Calculated properties

Ca<sub>3</sub>Si<sub>2</sub>As<sub>4</sub> (space group C2/c) by DFT (r2SCAN) → energy offset between the first and second valence bands 0.25 eV